{"compound": "fluorinated monoclinic HfO2(-111), with 18.3 F per nm²", "system": "F atom (bonded to Mo; F-Mo 1.81 Å) of intact adsorbed MoF6, coverage 0.76 per nm²", "method": "r2SCAN ΔSCF on r2SCAN+rVV10 geometries", "remark": "not checked against measurements; the surface is metastable, as it has a lower form; a bond of the surface opens", "initial-state contribution to the F 1s core-level shift relative to F bonded to Mo in gas-phase MoF6 [eV]": 1.55}
{"compound": "bare Al(111)", "system": "F atom (bonded to Mo; F-Mo 1.86 Å; one of 2 alike) of intact adsorbed MoF6, coverage 0.91 per nm²", "method": "r2SCAN ΔSCF on r2SCAN+rVV10 geometries", "remark": "not checked against measurements; at best metastable, as a reacted form is lower", "F 1s BE shift, initial-state part (adsorbate-free surface WF added, reference: F bonded to Mo in gas-phase MoF6) [eV]": -3.02}